Simulation summary

Calculations on the neutral oxygen vacancy (site 2 of 3) in KLaFe₂O₆ (space group P4/mmm) (40-atom host supercell) with PBEsol yield an average DOS within approximately ±0.4 eV of the Fermi level of 0.350 states/eV per atom, an electron spin polarization in an energy window around EF of -39.97 %, a total spin moment per cell of 25.06 μB and a max. atomic spin moment ms of 2.522 μB.
Calculations on a titanium atom occupying a copper lattice site in CuBS₂ (space group I4̄2d) (on 1 of 10 sublattice sites) with r²SCAN yield an a of 5.030 angstrom, a unit-cell parameter c of 9.008 angstrom, an average bond length at the dopant site (4 nearest neighbors) of 2.378 angstrom and a relative change in volume per atom of 1.328 %.
With HSE06, we obtain for the (010) facet of TiMo₂NbC₄ (space group C2/m) (thickness t = 7.7 Å) (remark: doubtful: it includes the strain energy of another functional's geometry) a γ_surf of 3.3 J/m².
With EAM (force field), we obtain for L21 Zr₂TiAl a V/N of 20 Å³/atom.
Calculations on MoRuGe (space group P6̄m2) with PBEsol yield a θD from the mean sound velocity of 429.7 K.
With HSE12s, we obtain for a nickel atom occupying a rhodium lattice site in YRhPt (space group C2/m) (on 1 of 12 sublattice sites) an average DOS within approximately ±0.4 eV of the Fermi level of 0.609 states/eV per atom.
With PET-OMAD-S (machine-learned potential), we obtain for LaWO4 (space group C2/c) a K0 of 120 GPa.
With r²SCAN, we obtain for a neutral Mn vacancy in Mn2Cr3AlS8 (space group R-3m) (28-atom cell, from the pure elements) a defect formation energy of 3.9 eV.